Ge1 Lu2 Te1 (I-42d) by r2SCAN+D3(BJ) => electron effective mass 0.85 m_e
Ge1 Pt1 S1 (Pca21) by PBEsol => electron effective mass 0.24 m_e
monoclinic Y2O3, pressure: 5 GPa by PBEsol => electron effective mass 1.08 m_e
S1 Sb2 Sr4 (I4/mmm) by LDA (remark: doubtful) => electron effective mass 0.34 m_e